{"formula": "amorphous In-Zn-O with In:Zn = 1:5", "case": "O atom (neighbours Zn at 1.91 Å (which has 4 O), Zn at 1.94 Å (4 O), Zn at 2.00 Å (4 O), Zn at 2.01 Å (3 O); 2.55 Å from the defect) at interstitial H (charge -1; as H on metal; nearest metals Zn at 1.7 Å, Zn at 1.8 Å, Zn at 2.2 Å, Zn at 2.7 Å and Zn at 2.7 Å)", "xc": "HSE06 ΔSCF on r²SCAN geometries", "remark": "not checked against measurements; a learned potential made the glass; usually not the lowest form at this charge; without the cell's charged background, about 0.2 eV higher per unit of positive charge", "O 1s core-level binding energy shift relative to the O average in the defect-free film [eV]": 0.10}